ordered GaP₀.₂As₀.₈ (#119)
functional: DFT (PBE)
me*: 0.03 m_0

ordered MgSn₀.₅Ge₀.₅O₂ (#8), uniaxially strained by -3% along [100]
functional: DFT-LDA
me*: 2.16 m_0

Cd₆S₅Se (#156)
functional: DFT-LDA
me*: 0.09 m_0

PbSi2N4 (I-42d)
functional: r2SCAN meta-GGA
me*: 0.30 m_0

2H-WSe2 (P63/mmc)
functional: rev-vdW-DF2
me*: 0.48 m_0

AlB₆N₇ (#42), pressure: 1 GPa
functional: r2SCAN+D3(BJ)
me*: 0.50 m_0

HfSSe, 2D slab
functional: GLLB-SC
me*: 0.43 m_0

ordered CdSn₀.₅Ge₀.₅O₃ (#146), biaxial ε∥ = -0.5%, (0001) plane
functional: DFT (PBE)
me*: 0.14 m_0

Cd₂Mg₅O₇ (#139)
functional: DFT (PBE)
me*: 0.26 m_0

AlBiO₆Sc₂ (#187)
functional: r2SCAN meta-GGA
remark: doubtful
me*: 2.31 m_0

ordered SnS₀.₇₅Se₁.₂₅ (#8), biaxial ε∥ = +1%, (100) plane
functional: PBEsol+D3(BJ)
remark: doubtful
me*: 0.28 m_0

In2AlPAs2 (Imm2), +1.5% shear strain between [010] and [001]
functional: TASK
me*: 0.12 m_0